Calculated properties

Compound; System; Functional; Remark; Initial-state contribution to the Zn 1s binding energy shift from the average over Zn atoms in the defect-free film [eV]; Initial-state Zn 1s core-level shift (CLS) from the same atom's binding energy in the pristine structure [eV]
amorphous Ga-Zn mixed oxide with a molar Ga-to-Zn ratio of 5:1; "Zn atom (bonded to 4 O; to 5 O without the defect; 2.92 Å from the defect) at interstitial H (charge +1; as a hydroxyl; nearest metals Ga at 2.3 Å, Ga at 2.8 Å, Ga at 2.9 Å, Zn at 2.9 Å and Ga at 3.1 Å)"; r2SCAN; "not checked against measurements; a learned potential made the glass; without the cell's charged background, about 0.2 eV higher per unit of positive charge; with the core hole its sign may differ"; 0.22; 0.12
a-InGaZnO (In:Ga:Zn = 5:1:3); "Zn atom (bonded to 4 O; to 5 O without the defect; 3.33 Å from the defect) at interstitial H (charge -1; as a hydroxyl; nearest metals Ga at 2.3 Å, Zn at 2.4 Å, In at 2.7 Å, Zn at 2.8 Å and In at 2.9 Å)"; r2SCAN; "not checked against measurements; a learned potential made the glass; it may ionize in a larger cell; metals trap two of the electrons, and in HSE06 such forms are almost never as stable as charge +1; includes a lasting rearrangement of the glass; without the cell's charged background, about 0.2 eV higher per unit of positive charge; with the core hole its sign may differ"; 0.54; 0.76
amorphous In-Zn oxide (In:Zn = 5:1); "Zn atom (bonded to 4 O; 3.71 Å from the defect) at an O vacancy with one H 3.4 Å away (charge -1; as H on metal; the missing O was bonded to 3 In and 1 Zn; the metals nearest to the vacant site are In at 1.7 Å, In at 2.0 Å, In at 2.4 Å, In at 2.5 Å and Zn at 3.7 Å)"; r2SCAN; "not checked against measurements; a learned potential made the glass; the structure isn't a minimum in HSE06; it may ionize in a larger cell; metals trap two of the electrons, and in HSE06 such forms are almost never as stable as charge +1; without the cell's charged background, about 0.2 eV higher per unit of positive charge; with the core hole its sign may differ"; -0.24; 0.19
amorphous In-Zn mixed oxide with a molar In-to-Zn ratio of 2:1; "Zn atom (neighbours O at 1.92, 1.96, 2.00, 2.17 and 2.43 Å; nearest metal Zn at 2.92 Å; 2.42 Å from the defect) at interstitial H (charge +1; as a hydroxyl; nearest metals Zn at 2.4 Å, Zn at 2.5 Å, In at 2.6 Å, Zn at 2.6 Å and Zn at 3.0 Å)"; r2SCAN; "not checked against measurements; a learned potential made the glass; without the cell's charged background, about 0.2 eV higher per unit of positive charge; with the core hole its sign may differ"; 0.19; 0.22
amorphous In-Zn mixed oxide with a molar In-to-Zn ratio of 1:3; "Zn atom (bonded to 4 O; 3.15 Å from the defect) at interstitial H (charge -1; as H on metal; nearest metals Zn at 1.6 Å, Zn at 2.4 Å, Zn at 2.4 Å, Zn at 2.7 Å and Zn at 3.2 Å)"; r2SCAN; "not checked against measurements; a learned potential made the glass; usually not the lowest form at this charge; includes a lasting rearrangement of the glass; without the cell's charged background, about 0.2 eV higher per unit of positive charge; with the core hole its sign may differ"; -0.19; 0.11
a-InGaZnO (In:Ga:Zn = 5:1:6); "Zn atom (bonded to 4 O; to 5 O without the defect; 2.78 Å from the defect) at an O vacancy holding one H (charge -1; as H on metal; the missing O was bonded to 3 In and 1 Zn; nearest metals Zn at 1.7 Å, In at 1.9 Å, In at 2.7 Å, Zn at 3.1 Å and In at 3.2 Å)"; r2SCAN; "not checked against measurements; a learned potential made the glass; metals trap two of the electrons, and in HSE06 such forms are almost never as stable as charge +1; without the cell's charged background, about 0.2 eV higher per unit of positive charge; with the core hole its sign may differ"; 0.32; 0.18
a-InGaZnO (In:Ga:Zn = 1:1:2); "Zn atom (bonded to 4 O; 3.31 Å from the defect) at an O vacancy with one H 4.8 Å away (charge -1; as H on metal; the missing O was bonded to 1 In and 2 Zn; the metals nearest to the vacant site are In at 1.4 Å, Zn at 2.0 Å, Zn at 2.5 Å, Zn at 3.1 Å and Zn at 3.3 Å)"; r2SCAN; "not checked against measurements; a learned potential made the glass; metals trap two of the electrons, and in HSE06 such forms are almost never as stable as charge +1; without the cell's charged background, about 0.2 eV higher per unit of positive charge; with the core hole its sign may differ"; 0.23; 0.03
amorphous In-Zn oxide (In:Zn = 1:2); "Zn atom (bonded to 4 O; 2.51 Å from the defect) at interstitial H (charge +1; as a hydroxyl; nearest metals Zn at 2.4 Å, Zn at 2.5 Å, Zn at 2.5 Å, In at 2.6 Å and Zn at 2.6 Å)"; r2SCAN; "not checked against measurements; a learned potential made the glass; without the cell's charged background, about 0.2 eV higher per unit of positive charge; with the core hole its sign may differ"; 0.20; 0.16